Simulation summary

Compound  System  Theory  Remark  Result
amorphous InGaZnO4  O atom (bonded to 1 Ga and 3 Zn; 2.91 Å from the defect) at interstitial H (charge -1; as a hydroxyl; nearest metals Zn at 2.2 Å, Ga at 2.2 Å, Ga at 2.6 Å, Zn at 2.8 Å and In at 3.1 Å)  LAK on r²SCAN geometries  such values missed their lab check; a learned potential made the glass; metals trap two of the electrons, and in HSE06 such forms are almost never as stable as charge +1; includes a lasting rearrangement of the glass  quadrupole coupling C_Q of ¹⁷O -1.80 MHz
amorphous phase of In-Ga-Zn-O with 3:1:2 cation stoichiometry  O atom (bonded to 3 In and 1 Zn at 2.04 to 2.34 Å), undefected host, quenched structure no. 5  HSE06 on r²SCAN geometries  such values missed their lab check; a learned potential made the glass  quadrupole coupling C_Q of ¹⁷O -2.86 MHz
amorphous Ga-Zn oxide (Ga:Zn = 1:2)  O atom (bonded to 1 Ga and 3 Zn; 2.86 Å from the defect) at an O vacancy (charge 0; the missing O was bonded to 1 Ga and 2 Zn; nearest metals Ga at 1.5 Å, Zn at 1.6 Å, Zn at 2.0 Å, Ga at 3.1 Å and Zn at 3.6 Å)  LAK on r²SCAN geometries  such values missed their lab check; a learned potential made the glass  quadrupole coupling C_Q of ¹⁷O -2.08 MHz
amorphous phase of In-Ga-Zn-O with 2:1:1 cation stoichiometry  O atom (bonded to 1 In and 2 Ga at 1.83 to 2.13 Å), undefected host, quenched structure no. 6  r2SCAN  such values missed their lab check; a learned potential made the glass  quadrupole coupling C_Q of ¹⁷O 5.20 MHz; field-gradient asymmetry η 0.54
amorphous phase of In-Ga-Zn-O with 4:2:3 cation stoichiometry  O atom (bonded to 3 In and 1 Zn at 1.94 to 2.28 Å), undefected host, quenched structure no. 4  HSE06 on r²SCAN geometries  such values missed their lab check; a learned potential made the glass  quadrupole coupling C_Q of ¹⁷O 1.85 MHz
amorphous In-Ga-Zn oxide (In:Ga:Zn = 1:2:1)  O atom (bonded to 1 In, 1 Ga and 2 Zn at 1.95 to 2.15 Å), defect-free, quenched sample 3  r²SCAN with semicore states  such values missed their lab check; a learned potential made the glass  quadrupole coupling C_Q of ¹⁷O 2.32 MHz
amorphous gallium zinc oxide with an atomic Ga:Zn ratio of 5:1  O atom (bonded to 3 Ga; 2.86 Å from the defect) at interstitial H (charge -1; as H on metal; nearest metals Ga at 1.6 Å, Ga at 2.1 Å, Ga at 3.0 Å, Ga at 3.1 Å and Zn at 3.3 Å)  LAK on r²SCAN geometries  such values missed their lab check; a learned potential made the glass; usually not the lowest form at this charge; includes a lasting rearrangement of the glass  quadrupole coupling C_Q of ¹⁷O 5.60 MHz
amorphous phase of In-Ga-Zn-O with 2:3:1 cation stoichiometry  O atom (bonded to 1 In and 2 Ga; 3.73 Å from the defect) at interstitial H (charge -1; as H on metal; nearest metals In at 1.8 Å, Ga at 1.8 Å, Zn at 2.8 Å, Ga at 3.0 Å and In at 3.1 Å)  r2SCAN  such values missed their lab check; a learned potential made the glass; usually not the lowest form at this charge  quadrupole coupling C_Q of ¹⁷O 5.27 MHz; field-gradient asymmetry η 0.31
a-Ga2O3  O atom (bonded to 3 Ga; 3.30 Å from the defect) at an O vacancy (charge +2; the missing O was bonded to 3 Ga; nearest metals Ga at 2.2 Å, Ga at 2.3 Å, Ga at 2.7 Å, Ga at 3.3 Å and Ga at 3.8 Å)  HSE06 on r²SCAN geometries  such values missed their lab check; a learned potential made the glass  quadrupole coupling C_Q of ¹⁷O 5.74 MHz
a-In2O3  O atom (bonded to 4 In; 3.94 Å from the defect) at an O vacancy (charge 0; the missing O was bonded to 4 In; nearest metals In at 1.6 Å, In at 1.8 Å, In at 2.4 Å, In at 2.5 Å and In at 3.7 Å)  r2SCAN  such values missed their lab check; a learned potential made the glass; the sign means little, as η is near 1  quadrupole coupling C_Q of ¹⁷O 1.53 MHz; field-gradient asymmetry η 0.91
amorphous In-Ga-Zn oxide (In:Ga:Zn = 3:1:1)  O atom (bonded to 2 In and 1 Ga; 3.20 Å from the defect) at an O vacancy (charge 0; the missing O was bonded to 2 In and 1 Zn; nearest metals In at 2.0 Å, Zn at 2.1 Å, In at 2.6 Å, In at 2.7 Å and Ga at 3.4 Å)  r2SCAN  such values missed their lab check; a learned potential made the glass; it may ionize in a larger cell  quadrupole coupling C_Q of ¹⁷O 4.88 MHz; field-gradient asymmetry η 0.32
amorphous phase of In-Ga-Zn-O with 1:3:2 cation stoichiometry  O atom (bonded to 1 Ga and 3 Zn; to 1 Ga and 2 Zn without the defect; 3.96 Å from the defect) at an O vacancy holding two H (charge +2; as one H on metal and a hydroxyl; the missing O was bonded to 1 Ga and 3 Zn; nearest metals Ga at 1.7 Å, Zn at 2.1 Å, Zn at 2.2 Å, Zn at 2.7 Å and Ga at 3.0 Å)  LAK on r²SCAN geometries  such values missed their lab check; a learned potential made the glass; includes a lasting rearrangement of the glass; the sign means little, as η is near 1  quadrupole coupling C_Q of ¹⁷O 2.60 MHz
amorphous indium gallium oxide with an atomic In:Ga ratio of 3:1  O atom (bonded to 3 In and 1 Ga; 3.58 Å from the defect) at interstitial H (charge +1; as a hydroxyl; nearest metals In at 2.8 Å, Ga at 2.9 Å, In at 2.9 Å, In at 3.1 Å and In at 3.1 Å)  HSE06 on r²SCAN geometries  such values missed their lab check; a learned potential made the glass; includes a lasting rearrangement of the glass  quadrupole coupling C_Q of ¹⁷O -2.56 MHz